Computed values

Formula  Space group  Case  Theory  Result
AuAgPd₂  #10  -  EAM (force field)  volume 15.7 Å³ per atom
spinel magnesium indium selenide  -  -  HSE06  volume 25.9 Å³ per atom
Cu₂Hf  #191  +0.75% isotropic strain within the (0001) plane  PET-OMat-S (machine-learned potential)  volume 15.1 Å³ per atom
PbSnMg₂S₂Se₂  #8  +2% [001] uniaxial strain  PBE0-1/3  theoretical smallest direct gap 2.908 eV